DFT results

amorphous-phase InGaZnO4, In atom (neighbours O at 2.12, 2.14, 2.21 and 2.31 Å; H at 1.80 Å; nearest metal In at 3.14 Å; 1.8 Å from the defect) at an O vacancy holding one H (charge -1; as H on metal; the missing O was bonded to 2 In and 2 Zn; nearest metals In at 2.0 Å, Zn at 2.0 Å, In at 2.5 Å, Zn at 2.8 Å and Ga at 3.6 Å) / r²SCAN ΔSCF (remark: not checked against measurements; a learned potential made the glass; it may ionize in a larger cell; metals trap two of the electrons, and in HSE06 such forms are almost never as stable as charge +1; without the cell's charged background, about 0.2 eV higher per unit of positive charge) / core-electron binding energy shift ΔCEBE of In 3d from the In mean in the defect-free film 0.34 eV
a 5-layer stack of WS2 in AbA CaC AcA BaB AbA stacking, sites lettered from the bottom, anions in capitals / DFT (LDA) (remark: not checked against measurements) / separation of the closest atomic planes of layers 1 and 2 (numbered bottom to top) 2.938 Å / separation of the closest atomic planes of layers 2 and 3 (numbered bottom to top) 2.952 Å / separation of the closest atomic planes of layers 3 and 4 (numbered bottom to top) 2.942 Å / separation of the closest atomic planes of layers 4 and 5 (numbered bottom to top) 2.949 Å
isolated Cu_ad on Ru(0001) with a 1/4 ML O adlayer / r²SCAN+rVV10 (remark: the slab's magnetism may be an artefact; the added element's arrangement is assumed) / nearest-neighbor O distance at the saddle point of the minimum-barrier hop 2.25 Å / adatom z coordinate at the saddle point of the easiest hop, with the clean surface's topmost atom at z = 0 0.83 Å / Bader charge at the saddle point of the lowest-barrier hop 0.27 e / absolute value of the Hirshfeld-projected spin moment on the adatom, easiest-hop TS 0.00 μB
polar Pca2₁ phase of ZrO2 with 6.25 cat.% Y and compensating vacancies on 1.56% of O sites, (001) thin film, in-plane biaxial strain +2%, one Zr30Y2O63 quasirandom supercell, homogeneous ferroelectric switching with the path passing through the tetragonal polymorph / r²SCAN+rVV10 (remark: not checked against measurements; the tetragonal structure is no minimum here, so the path may pass by others) / ferroelectric switching barrier 32.9 meV per formula unit / energy of the switched state relative to the initial state, with the dopant sites unchanged 12.6 meV per formula unit / half of the polarisation reversal 2P_s along the c-axis 40.9 μC/cm2